Simulation summary

- monoclinic ZrO2 (P21/c), Os on Zr's site, charge -2, atom: O with 3 Zr at 2.07 to 2.13 Å, 2.9 Å from the defect: DFT-r2SCAN net Bader charge on O in the ground state -1.30 e, Δq_Bader(O) relative to the pristine bulk 0.06 e
- bare Cu2O(111), O atom (in C5HF6O2; bonded to C, and to Cu of the surface; one of 2 alike) of reacted hexafluoroacetylacetone (enol) (split into C5HF6O2 (on Cu) and H (on O)), coverage 0.81 per nm²: r2SCAN on r2SCAN+rVV10 geometries (remark: another termination may be more stable; the surface is metastable, as it has a lower form; includes a rearrangement of the slab; other products may be lower) O Bader charge (ground state) -1.19 e
- rutile titanium dioxide (P4₂/mnm), gold-for-titanium substitution, charge +1: DFT-r2SCAN average Bader charge of 6 O atoms 2.0 Å from the defect center -1.00 e, average Bader charge of 2 Ti atoms 3.0 Å from the defect center 2.35 e, average Bader charge of 4 O atoms 3.5 Å from the defect center -1.16 e, average Bader charge of 3 O atoms 3.6 Å from the defect center -1.16 e, average Bader charge of 2 O atoms 4.1 Å from the defect center -1.17 e
- beta-Ga2O3 (C2/m), Al on Ga's site next to In on Ga's site, charge 0, on the Ga site with 6 O at 1.94 to 2.07 Å: DFT-r2SCAN Bader atomic charge at a single O site (distance to defect centre: 1.3 Å) -1.39 e, Bader atomic charge at a single O site (distance to defect centre: 1.4 Å) -1.38 e, Bader atomic charge at a single O site (distance to defect centre: 2.4 Å) -1.39 e, Bader atomic charge at a single O site (distance to defect centre: 2.5 Å) -1.39 e, average Bader charge of 2 O atoms 2.6 Å from the defect center -1.31 e, Bader atomic charge at a single Ga site (distance to defect centre: 2.7 Å) 1.99 e
- α-cristobalite SiO₂(101) surface with 4.9 single silanol groups per nm², O atom (in C9H17N2O3Ti; bonded to O and C; accepting an H bond from O) of the adsorbed product of the step O-Ti(C5H5)(NMe2)2* + O3 → O-Ti(NMe2)2(C5H5O3)* (earlier: TiCp(NMe2)3 binds at O-H and loses NMe2 as HNMe2), coverage 0.61 per nm²: r2SCAN on r2SCAN+rVV10 geometries (remark: the product may have lower forms; less sure, as electrons probably drifted into a level that the hole pulls down) final-state Bader charge of O, including the core-hole charge -0.32 e, adsorbate's uptake of Bader electrons in response to core ionisation (overstates the charge transfer) 0.09
- magnesium oxide (MgO), scandium-for-magnesium substitution paired with a boron-for-magnesium substitution, charge 0: DFT-r2SCAN Bader atomic charge at a single O site (distance to defect centre: 2.6 Å) -1.68 e, Bader atomic charge at a single O site (distance to defect centre: 2.9 Å) -1.64 e, Bader atomic charge at a single O site (distance to defect centre: 3.0 Å) -1.61 e, Bader atomic charge at a single Mg site (distance to defect centre: 3.1 Å) 1.67 e, Bader atomic charge at a single O site (distance to defect centre: 3.3 Å) -1.62 e, Bader atomic charge at a single Mg site (distance to defect centre: 3.5 Å) 1.65 e
- HfZrO4 (Pc), Y on Zr's site next to Y on Zr's site, polar orthorhombic phase, Hf and Zr in alternate (001) planes, charge 0, atom: O with 1 Hf at 1.99 Å and 2 Y at 2.11 to 2.21 Å, 2.1 Å from the defect: DFT-r2SCAN net Bader charge on O in the ground state -1.35 e, Δq_Bader(O) relative to the pristine bulk -0.03 e
- hydroxylated wurtzite ZnO(0001), with 5.6 bridging OH per nm², surface O atom (bonded to H and 2 Zn; 0.1 Å above the adsorbate-free surface's top heavy atom; one of 2 alike) beside the adsorbed product of the step O-H* + Sn(tBu)(NMe2)3 → O-Sn(tBu)(NMe2)2* + HNMe2, coverage 0.92 per nm²: r2SCAN on r2SCAN+rVV10 geometries (remark: the slab has an unscreened polarization field; the product may have lower forms) O Bader charge (ground state) -1.27 e, final-state Bader charge of O, including the core-hole charge -0.81 e
- hydroxylated α-Al₂O₃(1-102) surface with 4.1 terminal and 4.1 bridging OH groups per nm², surface O atom (bonded to H and Al, and to Hf of the adsorbate; accepting an H bond from O; level with the adsorbate-free surface's top heavy atom) beside intact adsorbed HfCl4, coverage 0.82 per nm²: r2SCAN on r2SCAN+rVV10 geometries (remark: a bond of the surface opens) O Bader charge (ground state) -1.45 e, final-state Bader charge of O, including the core-hole charge -0.90 e
- rutile germanium dioxide, oxygen vacancy paired with an arsenic-for-germanium substitution, charge -1: DFT-r2SCAN (remark: the vacancy's electrons may be shared out unevenly) Bader atomic charge at a single O site (distance to defect centre: 3.5 Å) -1.28 e
- clean (001) face of HfO₂ in the monoclinic phase, surface O atom (bonded to 2 Hf, and to Mo of the adsorbate; 0.5 Å above the adsorbate-free surface's top heavy atom) beside reacted MoF6 (split into F4Mo (on Hf and O) and 2 × F (on Hf)), coverage 0.95 per nm²: r2SCAN on r2SCAN+rVV10 geometries (remark: the surface is metastable, as it has a lower form; other products may be lower) O Bader charge (ground state) -1.00 e
- amorphous SiO2 between TiN(001) electrodes with 1.7 more O per nm², O atom (bonded to 2 Si at 1.68 to 1.71 Å and 1 Ti at 2.54 Å; 2.3 Å from the defect's centre; 2.3 Å into the amorphous SiO2 from the electrode's outer plane) at an O vacancy (2.0 Å into the amorphous SiO2 from the electrode's outer plane) in a stack: DFT-r2SCAN (remark: one small model of the interface) O Bader charge (ground state) -1.68 e, on-site electron population difference, core-hole state minus ground state, in bands within ~1 eV of EF 0.00
- AlN(0001) with H₂O adsorbed on a quarter of the first-layer Al atoms and OH on all the others, surface O atom (bonded to 2 H; accepting an H bond from O, donating 2 H bonds to O; 1.5 Å above the adsorbate-free surface's top heavy atom) beside reacted acetic acid (split into C2H3O2 (on Al) and H (on O)), coverage 1.00 per nm²: r2SCAN on r2SCAN+rVV10 geometries (remark: the slab has an unscreened polarization field; the surface is metastable, as it has a lower form; other products may be lower) O Bader charge (ground state) -1.33 e, final-state Bader charge of O, including the core-hole charge -0.85 e